First-principles data

* NaBa₃CaB₃N₆ (space group #166): HSE06 hybrid DFT calculated band gap 3.42 eV